With HSE03, we obtain for MgInAlSe3S [P1] (remark: doubtful: it includes the strain energy of another functional's geometry) an energy relative to the composition-weighted average of MgInAlSe4 and MgInAlS4 in their I-4 forms of 2.513 meV/atom.